DFT results

At the PBE+D3(BJ) level, SnSTe [R3m] (P = 2 GPa) shows a volume of 24.4 Å³ per atom.
According to DFT (PBEsol), AlInPAs [Pm] (uniaxial strain ∥ [010]: +3%, transverse dimensions constant) has a mean electron effective mass of 0.07 electron masses.
According to PET-MAD-S 1.6 (machine-learned potential), NbTaK2O6 [P4/mmm] has a volume of 12.8 Å³ per atom.
At the PBE+D3(BJ) level, MoVS2Se2 [P-6m2] shows a net magnetic moment of 0.14 μB per atom.
At the SevenNet-0 (machine-learned potential) level, Ta5C6 [P6_3/mcm] shows an elastic constant C44 of 126.4 GPa.
According to hybrid DFT (HSE06), TaDySrBaO6 [F-43m] has a largest spin moment on one atom of 4.907 μB.
According to DFT (PBE), GaScN2 [R-3m] ((10-10) plane strained biaxially by +0.5%) has a static dielectric constant of 56.3.
At the PET-OMat-S (machine-learned potential) level, In3Ga3Al2Sb8 [P3m1] shows a shear modulus (Hill average) of 21.89 GPa, a Young's modulus (Hill average) of 55.82 GPa, an elastic constant C11 of 71.88 GPa, an elastic constant C12 of 29.80 GPa, an elastic constant C13 of 20.59 GPa and an elastic constant C33 of 86.26 GPa.
According to rSCAN, SnZrO4 [Pnc2] (with the lattice vectors of TiSnO4) has a hole mass (harmonic mean over directions) of 2.134 m_e.
At the DFT-LDA level, ZnGa2Se4 [I-4] (on the lattice of CdGa2Se4) shows a hole mass (harmonic mean over directions) of 0.372 m_e.
According to DFT (PBEsol), PtNi3GeSi3 [Pm] (+1% biaxial strain in the (010) plane) has a density of states within about 0.2 eV of the Fermi level of 0.322 states/eV per atom.
According to DFT-LDA, VTi2S4Se2 [P3m1] has a density of states within about 0.2 eV of the Fermi level of 0.438 states/eV per atom, a spin polarisation near the Fermi level of 6.00 % and a largest spin moment on one atom of 0.652 μB.